the gas-phase dissociative electron attachment e⁻ + GeBrI → GeI + Br⁻ | r2SCAN-D4//ωB97X-D3(BJ) (remark: not checked against measurements) | thermochemical threshold energy at 0 K 0.11 eV
amorphous Si3N4 film surface with NH2 and NH site densities of 4.3 and 4.3 nm⁻², respectively, reaction [C4H11N]* + MoCl5 → [C4H11N]·MoCl5 at a full inhibitor layer of butylamine (bound by BuNH2 → C4H11N*; 1.7 per nm²), less one molecule per cell,, 1.16 nm² surface unit cell, gas-phase pressure of 10 Pa | transition-state theory on r2SCAN+rVV10 (remark: not checked against measurements; its edge-sharing tetrahedra may be unusually reactive; one patch of a glass that a learned potential made; the slab has a lower form; with estimated vibrations) | log10 of the prefactor of the reaction from the adsorbed state in s⁻¹ (400 °C) 13.2 | log10 of the rate constant of the reaction from the adsorbed state in s⁻¹ (400 °C) -3.8
wurtzite GaN with In on 33.3% of the cation sites, (0001) film at -3% biaxial strain, one quasi-random Ga32In16N48 cell | LDA (remark: not checked against measurements) | electromechanical coupling kt² 1.0 %
*HCOOH → *HCOO + *H on Mo(110) predosed with chlorine to 5.3 atoms nm⁻², 1.12 nm² surface supercell | optB88-vdW//rev-vdW-DF2 (remark: the same calculation in rev-vdW-DF2 missed its lab check on clean surfaces' barriers; the barrier may be too high, as the path starts above the reactants' lowest state; the layer rearranges into a higher form than its reference, and a lower one may exist) | energy of the transition state less that on the clean surface, both relative to the gas 0.54 eV
Sn-substituted Pca2₁ Hf0.5Zr0.5O2, 6.25% of cation sites, (001) thin film under 0% epitaxial strain, equal biaxial, one Hf15Zr15Sn2O64 SQS supercell, single-domain, Cartesian 1 along the longest lattice vector of the polar cell, 3 along +P with fluorite as the zero of polarization | r2SCAN (remark: not checked against measurements) | piezoelectric constant e33 -1.82 C/m² | piezoelectric constant e31 -2.73 C/m² | piezoelectric constant e32 -1.94 C/m² | piezoelectric constant e15 -0.43 C/m² | piezoelectric constant e24 0.56 C/m²
3C-carborundum, Fe at the C position, neutral, Fe relaxed off-center, resembling a vacancy-interstitial pair | HSE06 (partly with r2SCAN force constants) + T-matrix and Boltzmann transport (remark: the same calculation in r2SCAN missed its lab check; may not be converged in the phonon mesh; from a small supercell, whose images affect the defect strongly) | lattice thermal conductivity at 300 K (1e17 defects/cm³) 538 W/(m K) | lattice thermal conductivity at 300 K (1e18 defects/cm³) 513 W/(m K) | lattice thermal conductivity at 300 K (1e19 defects/cm³) 389 W/(m K) | lattice thermal conductivity at 300 K (1e20 defects/cm³) 186 W/(m K)
Ru self-adatom on Ru(0001) with 25 at.% Mg in the outermost layer | transition-state theory on PBEsol (remark: not checked against measurements; the added element's arrangement is assumed; the prefactor is assumed, and may be tenfold off) | rate per path of exchange with a surface atom (25 °C) 7e-29 s⁻¹ | rate per path of exchange with a surface atom (100 °C) 1.1e-20 s⁻¹ | rate per path of exchange with a surface atom (250 °C) 2.4e-11 s⁻¹ | rate per path of exchange with a surface atom (400 °C) 3.7e-06 s⁻¹
Ir(MeCp)(chd) adsorbed on Ir(111) precovered with 1.2 (MeCp) per nm², 1.61 nm² cell, chd: 1,3-cyclohexadiene | r2SCAN+rVV10//rev-vdW-DF2 (remark: the same calculation in rev-vdW-DF2 missed its lab check on clean surfaces) | adsorption energy (negative if bound) -1.09 eV
hexagonal lanthanum sesquioxide, N at the O position adjacent to Ge at the La position, charge +2, at a 4-fold site of O, C1 symmetry, atom: the defect's N, with 1 O, 1 Ge and 3 La as neighbours | r2SCAN (remark: further local modes may be missing) | on-site force constant (stiffest axis, with all other atoms held) 24.8 eV/Å² | on-site force constant (middle axis, with all other atoms held) 15.2 eV/Å² | on-site force constant (softest axis, with all other atoms held) 3.96 eV/Å²
bare NiAl (110) substrate, O atom (bonded to N, and to Al of the surface) of intact adsorbed NO, coverage 1.08 × 10¹⁴ cm⁻² | r2SCAN on r2SCAN+rVV10 geometries | Bader charge of O (ground state) -0.83 e | Bader charge of O (with the core hole, counting its charge) -0.57 e | adsorbate's gain of Bader electrons with the core hole (which overstates the charge transfer) 0.70
bixbyite diindium trioxide (Ia-3, No. 206), Bi at the In position, 24d Wyckoff site with 6 oxygen neighbors, average site–O distance 2.19 Å | r2SCAN with HSE06 band edges | zero phonon line (hole capture at charge +1) 1.57 eV | relaxation energy (hole capture at charge +1) 0.77 eV | mean phonon energy (hole capture at charge +1) 59 meV | lower bound on the Huang Rhys factor (hole capture at charge +1) 13.2 | classical barrier to nonradiative capture (hole capture at charge +1) 0.20 eV | emission width at 300 K (hole capture at charge +1) 0.56 eV
amorphous TiO2 with 4.1 OH per nm², bis(ethylcyclopentadienyl)ruthenium adsorbed on a full inhibitor layer of pyridine (bound by pyridine + H* → C5H6N*; 1.4 per nm²), less one molecule per cell,, 1.46 nm² cell | HSE06-D3(BJ)//r2SCAN+rVV10 (remark: not checked against measurements; one patch of a glass that a learned potential made) | molecular adsorption energy (negative if bound) -1.13 eV
clean Si(001)-(2×1), reaction SiHCl(g) → SiHCl* (addition to dangling bonds; the Si atom bridges the two sites) at the two atoms of one dimer (bare Si and bare Si), surface cell area 2.36 nm² | r2SCAN+rVV10 | zero-point correction to the reaction energy (from the separated reactants to the product) 0.11 eV
gadolinium-doped wurtzite Al0.75Sc0.25N (4.17% of cation sites), σ = 0, single SQS configuration, Al34Sc12Gd2N48 | HSE06 | longitudinal sound speed along c at open circuit 8.82 km/s
β-gallium sesquioxide (C2/m, No. 12), C at the O position, charge +3, spin 1/2, on the O site with 3 Ga at a mean 1.91 Å, about C1 symmetry, nucleus: O with 1 C at 1.37 Å and 2 Ga at 1.94 to 2.20 Å, 1.37 Å from the atom with the most spin | HSE06 (remark: this charge is never the stable one) | isotropic ¹⁷O hyperfine coupling a -8.38 MHz | axial ¹⁷O hyperfine coupling b (A∥ = a + 2b) -14.9 MHz | quadrupole coupling eQVzz/h of ¹⁷O -6.80 MHz | field-gradient asymmetry η 0.89 | net spin on the atom (in its Voronoi cell) 0.081 electrons | net s spin on the atom (in its PAW sphere) 0.001 electrons
hydroxylated α-Al2O3(0001) surface with 15.3 bridging OH groups per nm², band of the antisymmetric Mo-F stretch of F bonded to Mo (mixed with the bend of OH bonded to two Al; the higher in wavenumber of 2 such; one mode per cell) at the reacting site after the step O-H* + MoF6 → O-MoF5* + HF, 1.4 nm² supercell | rev-vdW-DF2 (remark: not checked against measurements; the product may have lower forms; less sure, as it couples to atoms that were held) | infrared intensity (per cell, field normal to the surface) 31 km/mol
clean Co(0001) surface, reaction Ru(EtCp)2 → Ru(EtCp)* + EtCp* (Ru(EtCp)2 = bis(ethylcyclopentadienyl)ruthenium) at a full inhibitor layer of (dimethylamino)trimethylsilane (bound by SiMe3(NMe2) → SiC5H14N* + ½ H2; 2.0 per nm²), less one molecule per cell,, 1.47 nm² surface unit cell | optB88-vdW//r2SCAN+rVV10 (remark: not checked against measurements) | reaction energy (from the separated reactants to the adsorbed products) -1.78 eV
amorphous SiO2 with 4.1 OH/nm², reaction [C4H12NSi]* + Ru(PhEt)(Et-chd) → [C4H12NSi]Ru(PhEt)* + Et-chd (Ru(PhEt)(Et-chd) = (1-ethyl-1,4-cyclohexadiene)(ethylbenzene)ruthenium) at a full inhibitor layer of bis(dimethylamino)dimethylsilane (bound by SiMe2(NMe2)2 + H* → SiC4H12N* + C2H7N; 2.1 per nm²), 1.45 nm² surface unit cell | optB88-vdW//r2SCAN+rVV10 (remark: not checked against measurements; one patch of a glass that a learned potential made; the separated products may be too high; the slab has a lower form) | reaction energy (from the separated reactants to the separated products) 1.95 eV
the gas-phase dissociative electron attachment e⁻ + AsO(OH) → AsO⁻ + OH | ωB97M-V//ωB97X-D3(BJ) (remark: not checked against measurements) | thermochemical threshold energy at 0 K 2.66 eV
gaseous InCl2(OtBu), name: (tert-butoxo)dichloroindium | B2GP-PLYP-D3(BJ)//ωB97X-D3(BJ) (remark: not checked against measurements) | vertical ionization energy 10.16 eV | vertical electron affinity 0.77 eV | adiabatic electron affinity 2.04 eV | anion vertical detachment energy 3.25 eV
an antiparallel bilayer of SnSe2 on GaSe in AbbA CbA stacking, sites lettered from the bottom, anions in capitals, strained to a common lattice | HSE06 on r2SCAN+rVV10 geometries (remark: not checked against measurements) | valence band maximum relative to the vacuum above (at 0.21 of the way from Γ to K) -6.175 eV | share of the valence band maximum on layer 1 from the bottom 85 % | share of the valence band maximum on layer 2 from the bottom 15 % | conduction band minimum relative to the vacuum above (at M) -5.015 eV | share of the conduction band minimum on layer 1 from the bottom 3 % | share of the conduction band minimum on layer 2 from the bottom 97 %
gas-phase dissociative electron attachment e⁻ + Bi(vinyl) → Bi⁻ + C2H3 | ωB97M-V//ωB97X-D3(BJ) (remark: not checked against measurements) | thermochemical threshold energy at 0 K 1.04 eV
gas-phase dissociative electron attachment e⁻ + tBuF → CH3CF(CH2)CH3⁻ (as loosely held pieces) + H, parent molecule: tert-butyl fluoride | PBE0-D3(BJ)//ωB97X-D3(BJ) (remark: not checked against measurements) | thermochemical threshold energy at 0 K 2.52 eV
layered hexagonal AlN doped with 25 cat% Lu, held flat, σ = 0, single SQS configuration, Al36Lu12N48 | HSE06 on r2SCAN+rVV10 geometries (remark: not checked against measurements) | energy relative to the wurtzite phase 195.3 meV per formula unit